{"compound": "reduced-density amorphous InGaZnO₄ (ρ = 5.53 g cm⁻³)", "system": "O atom (bonded to 1 In, 1 Ga and 1 Zn; 3.77 Å from the defect) at an O vacancy (charge +2; the missing O was bonded to 3 In and 1 Ga; nearest metals Ga at 2.1 Å, In at 2.4 Å, In at 2.4 Å, In at 2.6 Å and In at 3.1 Å)", "method": "r²SCAN", "remark": "not checked against measurements; a learned potential made the glass; without the cell's charged background, about 0.2 eV higher per unit of positive charge; with the core hole its sign may differ", "O 1s XPS binding energy shift (initial-state approximation) referenced to the mean of all O sites in the defect-free film [eV]": 0.04, "initial-state chemical shift of the O 1s XPS binding energy from the same atom's defect-free value [eV]": 0.17}